Simulation summary

| Compound | Symmetry | System | Theory | Result |
|---|---|---|---|---|
| AgAu3Al4O8 | Imm2 | - | PBEsol | computed VBM–CBM gap 0.73 eV |
| Sr2Ag4SnGe3 | C222 | palladium substitutional on silver (site 1 of 3), substitution level 1/12 | r2SCAN | N(E) within ~0.4 eV of EF 0.408 states/eV per atom |